DFT results

1. Mg5SrY4 (P4/mmm), Hf substituting for Y (next to 8 Mg and 6 Y), 1 out of 16: r²SCAN substitutional energy 1.06 eV
2. Mg3O2Sc9 (P-3m1), Ca substituting for Mg (site 2 of 2), 1 out of 6: PBEsol density of states within about 0.4 eV of the Fermi energy 1.103 states/eV per atom
3. CrCuNi14 (P4/mmm), neutral Cr on the Ni site (site 1 of 5), supercell of 32 atoms: PBEsol (remark: doubtful) density of states within about 0.4 eV of the Fermi energy 1.504 states/eV per atom, electron spin polarization in an energy window around E_F -19.74 %, net spin magnetic moment per cell 7.945 μB, largest local spin magnetic moment μ_spin 0.758 μB
4. Ba2O (P4/nmm), (100) facet, film thickness 12.6 Å: r²SCAN surface energy per unit area 0.30 J m-2
5. Al3NiPtRh (I4/mmm): SevenNet-0 (machine-learned potential) (remark: doubtful: the cell and its end members may not have kept one structure) enthalpy of mixing ΔH_mix from the P4/mmm end members Rh2NiAl3 and Pt2NiAl3 2.822 meV per atom
6. BaO4W (C2/c), Sn substituting for W, 1 out of 4: r²SCAN substitutional energy 8.12 eV
7. Co2La4Mg3 (P2/m), (110) facet, film thickness 9.9 Å: PBEsol WF 2.93 eV
8. Ba2CrFO3 (P4/nmm): r²SCAN length of lattice vector a 3.985 Å, lattice parameter c 13.72 Å
9. LaCoPbGeSi (Imm2): PBEsol+DMFT max. long-lived d moment (PM state) 0.092 μB, largest instantaneous d-electron local moment 1.363 μB, quasiparticle mass enhancement 1.151
10. Ge2Ir2U (P4/nmm), (100) facet, film thickness 4.1 Å: PET-OMat-S (machine-learned potential) (remark: not the ground state) surface energy per unit area 1.03 J m-2
11. Al2InPSb2 (P3m1): PET-MAD-S 1.6 (machine-learned potential) elastic constant C44 25.64 GPa, Poisson's ratio (Hill) 0.289, empirical Vickers hardness estimate 4.094 GPa, longitudinal wave velocity of the polycrystalline aggregate 4.567 km/s, transverse sound velocity v_t of the polycrystalline aggregate 2.488 km/s, θ_D from elastic constants 272.1 K
12. Al3Pt4Sc (R-3m): r2SCAN+rVV10+SOC (remark: doubtful: it includes the strain energy of another functional's geometry) ΔH_f -1.07 eV atom⁻¹